{"formula": "AcLaS4", "sg": "Cm", "case": "(010) surface, 12.9 Å film", "xc": "vdW-DF-cx", "ionization potential [eV]": 4.61}
{"formula": "SrAlO3", "sg": "Pm-3m, cubic", "xc": "r2SCAN", "bulk modulus [GPa]": 169}